free-standing (1̄11) slab of monoclinic (P21/c) ZrO₂ with 6 cation layers, no adsorbates, 1 Hf_Zr per 44 Å² supercell, dopants in the outermost cation plane; r2SCAN on r2SCAN+rVV10 geometries (remark: the same calculation in r2SCAN+rVV10 missed its lab check); segregation energy from the film's middle (negative if favorable) 0.069 eV per Hf